## Tl$_{3}$ErBi$_{2}$Se$_{6}$ in #12
r2SCAN+rVV10 results
mean Bader charge (Tl): 0.56 e
mean Bader charge (Er): 1.88 e
mean Bader charge (Bi): 1.16 e
mean Bader charge (Se): -0.98 e

## K3PbCd2F9 in P-3m1
r2SCAN results
mean Bader charge (K): 0.91 e
mean Bader charge (Pb): 1.60 e
mean Bader charge (Cd): 1.48 e
mean Bader charge (F): -0.81 e

## Sc$_{2}$MgIn$_{5}$ in #38
r2SCAN results
mean Bader charge (Sc): 1.34 e
mean Bader charge (Mg): 1.40 e
mean Bader charge (In): -0.82 e

## Ca2Ni12Ge7 in P-6
r2SCAN results
mean Bader charge (Ca): 1.37 e
mean Bader charge (Ni): -0.15 e
mean Bader charge (Ge): -0.13 e

## Sr$_{4}$GeP$_{4}$ in #218
r2SCAN+rVV10 results
mean Bader charge (Sr): 1.44 e
mean Bader charge (Ge): 0.51 e
mean Bader charge (P): -1.57 e

## HfCoAs in #62
r2SCAN results
mean Bader charge (Hf): 1.58 e
mean Bader charge (Co): -0.34 e
mean Bader charge (As): -1.24 e

## Ag$_{3}$Au$_{2}$In$_{2}$ in #12
r2SCAN results
mean Bader charge (Ag): 0.04 e
mean Bader charge (Au): -0.61 e
mean Bader charge (In): 0.55 e

## LaPt6Ge3Si in P-6m2
r2SCAN results
mean Bader charge (La): 1.64 e
mean Bader charge (Pt): -0.69 e
mean Bader charge (Ge): 0.46 e
mean Bader charge (Si): 1.14 e

## NdScGe in #139
r2SCAN results
mean Bader charge (Nd): 1.26 e
mean Bader charge (Sc): 0.98 e
mean Bader charge (Ge): -2.24 e

## NaCaSiO$_{3}$(OH) in #4
r2SCAN results
mean Bader charge (Na): 0.88 e
mean Bader charge (Ca): 1.63 e
mean Bader charge (H): 0.63 e
mean Bader charge (Si): 3.30 e
mean Bader charge (O): -1.61 e

## C$_{6}$H$_{16}$MgO$_{8}$ in #14
r2SCAN+rVV10 results
mean Bader charge (Mg): 1.78 e
mean Bader charge (H): 0.33 e
mean Bader charge (C): 0.57 e
mean Bader charge (O): -1.31 e

## Zr$_{2}$CuIn in #139
r2SCAN results
mean Bader charge (Zr): 0.75 e
mean Bader charge (Cu): -0.74 e
mean Bader charge (In): -0.75 e

## Y$_{4}$In$_{2}$CN in #164
r2SCAN results
mean Bader charge (Y): 1.69 e
mean Bader charge (In): -1.21 e
mean Bader charge (C): -2.29 e
mean Bader charge (N): -2.06 e

## BaMgCoF6 in C2/c
r2SCAN+U results
mean Bader charge (Ba): 1.77 e
mean Bader charge (Mg): 1.79 e
mean Bader charge (Co): 1.53 e
mean Bader charge (F): -0.85 e

## Zr2Ni2P3 in C2/m
r2SCAN results
mean Bader charge (Zr): 1.71 e
mean Bader charge (Ni): 0.00 e
mean Bader charge (P): -1.14 e

## Sr$_{2}$MgIn$_{3}$Al$_{4}$ in #115
r2SCAN results
mean Bader charge (Sr): 1.37 e
mean Bader charge (Mg): 1.41 e
mean Bader charge (In): -1.31 e
mean Bader charge (Al): -0.06 e

## Ba$_{4}$In$_{2}$Se$_{2}$S$_{5}$ in #127
r2SCAN+rVV10 results
mean Bader charge (Ba): 1.48 e
mean Bader charge (In): 1.20 e
mean Bader charge (Se): -0.99 e
mean Bader charge (S): -1.27 e

## Rb$_{2}$PtTeS in #44
r2SCAN+rVV10 results
mean Bader charge (Rb): 0.78 e
mean Bader charge (Pt): -0.24 e
mean Bader charge (Te): -0.46 e
mean Bader charge (S): -0.85 e

## NbPd$_{12}$Cu$_{6}$ in #148
r2SCAN results
mean Bader charge (Nb): 1.58 e
mean Bader charge (Pd): -0.25 e
mean Bader charge (Cu): 0.24 e

## SrPtF$_{6}$ in #163
r2SCAN results
mean Bader charge (Sr): 1.77 e
mean Bader charge (Pt): 2.05 e
mean Bader charge (F): -0.64 e

## Er3Pd20P6 in Fm-3m
r2SCAN results
mean Bader charge (Er): 1.76 e
mean Bader charge (Pd): -0.24 e
mean Bader charge (P): -0.08 e

## Mg$_{3}$Ni$_{2}$IrIn$_{3}$ in #189
r2SCAN results
mean Bader charge (Mg): 1.57 e
mean Bader charge (Ni): -0.83 e
mean Bader charge (Ir): -2.43 e
mean Bader charge (In): -0.21 e

## AgBSe$_{2}$ in #122
r2SCAN results
mean Bader charge (Ag): 0.36 e
mean Bader charge (B): 0.79 e
mean Bader charge (Se): -0.58 e

## RbZnBr3 in Cmc21
r2SCAN+rVV10 results
mean Bader charge (Rb): 0.87 e
mean Bader charge (Zn): 1.00 e
mean Bader charge (Br): -0.63 e

## Rb4GeSiS6 in Cm
r2SCAN+rVV10 results
mean Bader charge (Rb): 0.83 e
mean Bader charge (Ge): 1.42 e
mean Bader charge (Si): 2.67 e
mean Bader charge (S): -1.23 e

## BaAsSe3 in Pna21
r2SCAN+rVV10 results
mean Bader charge (Ba): 1.48 e
mean Bader charge (As): 0.52 e
mean Bader charge (Se): -0.67 e

## HoCd$_{2}$ in #191
r2SCAN results
mean Bader charge (Ho): 1.42 e
mean Bader charge (Cd): -0.71 e

## Sr$_{2}$NiGe$_{2}$ in #12
r2SCAN results
mean Bader charge (Sr): 1.31 e
mean Bader charge (Ni): -0.57 e
mean Bader charge (Ge): -1.02 e

## Pd3TiSe4 in P-43m
r2SCAN+rVV10 results
mean Bader charge (Pd): 0.02 e
mean Bader charge (Ti): 1.56 e
mean Bader charge (Se): -0.41 e

## Rb$_{2}$AuAs in #63
r2SCAN+rVV10 results
mean Bader charge (Rb): 0.74 e
mean Bader charge (Au): -0.55 e
mean Bader charge (As): -0.92 e

## orthorhombic perovskite CaCrO$_{3}$
r2SCAN+U results
mean Bader charge (Ca): 1.60 e
mean Bader charge (Cr): 2.08 e
mean Bader charge (O): -1.23 e

## Cr$_{5}$NiRh$_{6}$ in #71
r2SCAN results
mean Bader charge (Cr): 0.84 e
mean Bader charge (Ni): -0.01 e
mean Bader charge (Rh): -0.70 e